Within r2SCAN meta-GGA, defect complex of an oxygen vacancy and an added sulfur atom near the a-SiO2/a-InGaZnO4 heterointerface (1.2 Å into the amorphous InGaZnO4 from interface 2) (remark: one site in one model; shallow levels aren't counted) is found to have a Fermi-level-independent charge state in the band gap of amorphous InGaZnO4 of 0.00 e.